| Formula | Symmetry | Theory | Formation energy [eV per atom] |
|---|---|---|---|
| SmPd2Al3 | P6/mmm | r²SCAN | -0.90 |
| Al₂W₃O₁₂ (aluminum tungstate) | Pbcn | r²SCAN | -2.59 |